When Ta2V2Si4As3P (I4mm) is calculated with r²SCAN, the volume per atom is 14.9 Å³ per atom.

When monoclinic Sc₃NO₃ (P2₁/m) is calculated with r²SCAN, the volume per atom is 11.5 Å³ per atom.